## CaRuB (1 0 0) surface in P4/nmm, no. 129, thickness t = 9.9 Å
PBEsol results
calculated bandgap: 0.00 eV

## Y2NiGe3 in P6/mmm, Fe substituting for Ni, 1 in 4
HSE06 results
D(E) averaged from about 0.4 eV below to about 0.4 eV above E_F: 0.299 states/eV per atom
spin polarisation in the vicinity of the Fermi level: -3.55 %
largest on-site spin moment: 2.550 μ_B

## YSc₂CBi in P2/m, no. 10, Ge_{Bi}, site fraction 1/6
LDA results
remark: doubtful: it includes the strain energy of another functional's geometry
substitutional energy: -0.20 eV

## Mg₂CdS₂Se (1 0 0) surface in Cmc2₁, no. 36, thickness t = 6.2 Å
HSE06 results
ionization potential: 6.70 eV

## Hf4TiC5 in I4/m, (100) surface, 14.4 Å film
r²SCAN results
electron work function: 3.74 eV

## Hf₃O (112̄0) surface in P6₃22, no. 182, thickness t = 8.3 Å
PBEsol results
D(E) averaged from about 0.2 eV below to about 0.2 eV above E_F: 0.976 states/eV per atom

## ScZrN2 in R-3m, (11-20) surface, 6.4 Å film
PBEsol results
electron work function: 2.77 eV

## Ti7Cr6 in R-3m, (10-11) surface, 4.1 Å film
HSE06 results
D(E) averaged from about 0.2 eV below to about 0.2 eV above E_F: 0.918 states/eV per atom

## ordered GaTe₀.₃₇₅Se₀.₁₂₅S₀.₅ in P1, no. 1, neutral Teᵢ, supercell of 32 atoms
mBEEF results
calculated largest spacing between adjacent energy levels near the Fermi level: 0.735 eV
calculated E_gap (HOMO-LUMO): 0.735 eV

## ordered Cd₀.₅Zn₀.₅Se₀.₈₇₅Te₀.₁₂₅ in P3m1, no. 156, Ga_{Cd} (site 3 of 4), site fraction 1/12
HSE06 results
remark: doubtful: it includes the strain energy of another functional's geometry
substitutional energy: 1.05 eV

## NbV3O10 in P1
HSE06 results
calculated bandgap: 3.06 eV

## Sc4SnBiN2 in P-6m2, neutral Sn-on-Sc antisite (site 1 of 2), 32-atom cell
r²SCAN results
D(E) averaged from about 0.4 eV below to about 0.4 eV above E_F: 0.420 states/eV per atom

## RuPt₂Au (112̄0) surface in R3̄m, no. 166, thickness t = 4.1 Å
PBEsol+DMFT results
calculated bandgap: 0.00 eV

## RaS2 in C2/c, (010) surface, 7.2 Å film
HSE12s results
calculated bandgap: 2.47 eV

## Zr₂Pt₃NiSi₄ in P4̄m2, no. 115, neutral Vac_{Pt} (5-fold site), supercell of 40 atoms
PBEsol results
D(E) averaged from about 0.4 eV below to about 0.4 eV above E_F: 0.469 states/eV per atom

## LaIr₂Ge₂ (1 0 0) surface in P4/nmm, no. 129, thickness t = 6.4 Å
r²SCAN results
electron work function: 3.91 eV